(110) surface of molybdenum with a 2×1 superstructure of oxygen in threefold hollows at half-monolayer coverage, surface O atom (bonded to 3 Mo, and to W of the adsorbate; 0.1 Å above the adsorbate-free surface's top heavy atom) beside intact adsorbed WF6, surface concentration Γ = 0.89 nm⁻² | PBEsol ΔSCF on r2SCAN+rVV10 geometries (remark: its lab check passed, but had no case like this) | O 1s BE (vs. E_F, one-point calibration to experiment) 531.50 eV
chlorinated monoclinic HfO2(-111), with 2.3 terminal Cl and 6.9 bridging Cl per nm², etch step *HfCl2 + *O + HF(g) + H2O(g) → *HfCl2-F + *O-H + H2O(g) (HF splitting its H-F bond over HfCl2 and O, with H2O as the proton's relay), at a site where one Hf atom starts bonded to O at 1.98, O at 2.03, O at 2.06, O at 2.17, O at 2.31, Cl at 2.42, Cl at 2.73 Å, 1.31 nm² cell | r2SCAN+rVV10 (remark: not checked against measurements; a barrierless path may exist; a higher saddle may lie on the way; includes the strain of a crowded layer) | intrinsic activation energy (relative to the adsorbed reactant) 1.11 eV | transition-state energy relative to the separated reactants 0.21 eV | activation energy of the reverse reaction, measured from the adsorbed products 0.04 eV
the gas-phase reaction TiF4(NH3) → TiF4 + NH3 | CCSD(T)//PBE0-D3(BJ) (remark: not checked against measurements) | BDE at 298 K 79.0 kJ/mol
bixbyite indium oxide [Ia-3], Sc dopant on an In site, charge +1, spin 1/2, on the In site with 6 O at a mean 2.19 Å, about C1 symmetry, nucleus: In with 6 O at 2.14 to 2.35 Å, 2.35 Å from the atom with the most spin, mean of 2 alike | DD-PBE0 on HSE06 geometries (remark: the isotropic part lacks core polarization) | Fermi contact hyperfine parameter a of ¹¹⁵In -46.3 MHz | axial hyperfine parameter b for indium-115 (with A∥ = a + 2b) 1.16 MHz
AlN(0001) with 0.75 ML NH2 + 0.25 ML NH3 on the surface Al atoms, ethanol adsorbed, supercell area of 1.00 nm² | optB88-vdW//r2SCAN+rVV10 (remark: not checked against measurements; the polar slab has an unscreened field) | ΔE_ads for the molecularly adsorbed state (negative = stable) -0.51 eV
amorphous SiO2 with 4.1 OH per nm², reaction O-H* + TaCl5 → O-TaCl4* + HCl at a full inhibitor layer of (dimethylamino)trimethylsilane (bound by SiMe3(NMe2) + H* → SiC3H9* + C2H7N; 2.8 per nm²), 1.45 nm² cell | optB88-vdW//r2SCAN+rVV10 (remark: not checked against measurements; one patch of a glass that a learned potential made; the slab has a lower form) | transition-state energy relative to the separated reactants 1.46 eV | E_a from the adsorbed state 2.19 eV | inhibitor-induced shift in transition-state energy (inhibited minus uninhibited surface, each at its best site) 1.94 eV | reaction energy before product desorption, relative to the separated reactants 0.21 eV | reaction energy to the fully separated products, referenced to the separated reactants 0.46 eV
gaseous SnFBr2⁺, singlet, cation of: dibromofluorotin | ωB97X-D3(BJ) | Sn–F interatomic distance 1.862 Å | distance between the central Sn atom and a coordinating Br atom 2.345 Å | Br–Sn–Br valence angle 130 deg | angle between the Sn–Br and Sn–F bonds 115 deg
the gas-phase dissociative electron attachment e⁻ + GaCl2(NMe2) → GaCl(NMe2)⁻ + Cl | PBE0-D3(BJ)//ωB97X-D3(BJ) (remark: not checked against measurements) | E_th (thermochemical, 0 K) 2.02 eV
O interstitial in amorphous InGaZnO4 (cooling rate 3 K/ps), at a site where it rests at charge 0 as a peroxide ion, with O bonded to Ga at 2.06 Å, In at 2.37 Å, In at 2.44 Å, and O bonded to Ga at 1.86 Å, In at 2.44 Å, Fermi level at the conduction band minimum, against ½O2 | HISS (remark: a learned potential made the glass; not checked against measurements, and a related check on crystals missed; one site in one model; includes a lasting rearrangement of the glass) | energy of formation for charge state 0 0.67 eV
polar orthorhombic (Pca21) Hf0.5Zr0.5O2, ε = +2% (biaxial), (001) film, Hf16Zr16O64 SQS supercell, uniform P reversal, spacer and polar layers trading places | r2SCAN meta-GGA (remark: not checked against measurements) | barrier height for polarization switching 13.1 meV per formula unit | spontaneous polarization P_s (half the switched charge along c) 43.3 μC/cm2
H⁺ fragment ion production via e⁻ + BH(PH3) → B(PH3) + H⁺ + 2e⁻ in the gas phase | B2GP-PLYP-D3(BJ)//ωB97X-D3(BJ) (remark: not checked against measurements; a ground state's spin is unsure) | E_th (thermochemical, 0 K) 17.49 eV
the gas-phase ion-pair formation e⁻ + Zr(NH2)2(NMe2)2 → Zr(NH2)(NMe2)2⁺ + NH2⁻ + e⁻ | r2SCAN-D4//ωB97X-D3(BJ) (remark: not checked against measurements) | E_th (thermochemical, 0 K) 8.85 eV
adsorbed Al(CH3)Cl2 on Ni(111) | detailed balance with unit sticking on optB88-vdW//rev-vdW-DF2 (remark: the same calculation in rev-vdW-DF2 missed its lab check on binding energies; a bond is so stretched that an adsorbate may be little more than its pieces; some starts fell apart, so it may be short-lived) | base-10 logarithm of the desorption rate constant in s⁻¹ at 200 °C -1.3 | base-10 logarithm of the desorption rate constant in s⁻¹ at 300 °C 1.8 | base-10 logarithm of the desorption rate constant in s⁻¹ at 400 °C 3.9
acid hydrolysis of the Si–N bond in the silicon nitride cluster model Si(NH2)2F-NHSiH3 by H3O⁺ in aqueous solution, 4 extra explicit H2O, [etchant] = 1 M, associative pathway | LC-ωPBE-D3(BJ)/SMD//B3LYP-D4 (remark: this method missed its lab check; the change with temperature is unreliable; probably overstates the barrier, as another protonated group would leave first; ωB97M-V's Si-N barriers are far below those from measured etch rates) | log10 k (Eyring, per bond, k in s⁻¹, 80 °C, 1 M etchant) 7.4 | log10 k (Eyring, per bond, k in s⁻¹, 160 °C, 1 M etchant) 8.1
bare buckled-dimer Si(100)-p(2×2) + H (13.5 nm⁻²), recoil ejection of SiH3 from the surface, one run with SiH3 recoiling as a unit at an initial 3.858 eV along the outward normal, bound to the surface by 1 Si–Si bond, its Si starting 0.90 Å below the uppermost atom, 1.18 nm² supercell at 0 K | r2SCAN molecular dynamics | increase in potential energy at t = 10.62 fs 0.65 eV | increase in potential energy at t = 23.44 fs 1.56 eV | increase in potential energy at t = 38.84 fs 2.31 eV | increase in potential energy at t = 63.04 fs 3.03 eV | increase in potential energy at t = 96.04 fs 3.39 eV
gas-phase electron-impact dissociative ionization e + Pt(CO)2 → Pt(CO)⁺ + CO + 2e | PBE0-D3(BJ)//ωB97X-D3(BJ) (remark: not checked against measurements) | E_th (thermochemical, 0 K) 11.36 eV
hydroxylated α-Al2O3(0001), with 15.3 bridging OH per nm², after replacing 15.3 OH per nm² by Cl, removal of one surface atom as AlCl3(g), 1.37 nm² cell | HSE06//r2SCAN+rVV10 (remark: not checked against measurements; a rebuilt layer, which a real surface needn't reach; an upper bound) | energy of removal at the most favourable site found, using surface ligands where any are needed 0.51 eV
an As dangling bond (backed by two Ga and one Al) near the interface of Al2O3 on As-terminated GaAs(001), 1.0 Å into the GaAs from interface 2, the lower As-terminated (001) face of GaAs against Al2O3 | r2SCAN meta-GGA (remark: one site in one model; shallow levels aren't counted) | thermodynamically stable charge state for E_F at the GaAs valence band maximum 1 e | stable charge state at the CBM of GaAs -1 e
amorphous indium gallium zinc oxide with an atomic ratio of In:Ga:Zn = 4:2:3, O atom (bonded to 1 In and 3 Zn; 2.56 Å from the defect) at an O vacancy holding two H (charge 0; as two H on metals; the missing O was bonded to 3 In; nearest metals In at 1.9 Å, In at 2.2 Å, In at 2.3 Å, Zn at 2.9 Å and Zn at 3.2 Å) | LAK on r2SCAN geometries (remark: such values missed their lab check; a learned potential made the glass) | C_Q(¹⁷O) -2.21 MHz
single Sn atom on freestanding pristine monolayer 1T-HfSe2 | HSE06+rVV10 on r2SCAN+rVV10 geometries (remark: the same calculation in r2SCAN+rVV10 missed its lab check; may not be converged) | binding energy at the most stable site, relative to the free atom (positive = bound) 1.96 eV | ΔE_TS for atom permeation, referenced to the gas-phase atom 1.45 eV
added oxygen atom in amorphous W36Si14N50, in one cell, at the most stable site, with nearby atoms Si 1.60, Si 1.65, W 2.65 Å away, without zero-point energy | RPBE on rescaled r2SCAN geometries (remark: not checked against measurements; a learned potential made the glass) | absorption energy per atom at the most stable site relative to triplet-state O2 gas -3.49 eV
the gas-phase dissociative ionization e⁻ + SiF2(OMe) → SiF(OMe) + F⁺ + 2 e⁻ | ωB97M-V//ωB97X-D3(BJ) (remark: not checked against measurements) | E_th (thermochemical, 0 K) 21.71 eV
4H-silicon carbide, H–C complex (H(i)–C(Si)), 4H polytype, charge -1, Cs symmetry, local vibrational mode: the 2nd highest of 3, a bend or wag of H across its bond to C | HSE06 at r2SCAN's lattice | harmonic vibrational frequency 1374 cm-1
gallium nitride, Pt dopant on a Ga site, total spin moment of 2 μB in the -1 charge state and 1 μB in the -2 charge state | HSE06 + one-dimensional multiphonon theory (remark: the carrier changes its orbital on the way; such values missed their lab check badly, and real capture can be far faster) | direct nonradiative multiphonon electron capture cross section at T = 300 K, initial charge state -1 7.2e-19 cm² | direct nonradiative multiphonon electron capture cross section at T = 150 K, initial charge state -1 7.9e-21 cm² | direct nonradiative multiphonon electron capture cross section at T = 450 K, initial charge state -1 4e-18 cm² | nonradiative electron capture coefficient at 300 K, direct multiphonon emission, for a center initially in charge state -1 1.9e-11 cm³/s | E_a of the electron capture cross section around 300 K, defect initially in charge state -1 0.13 eV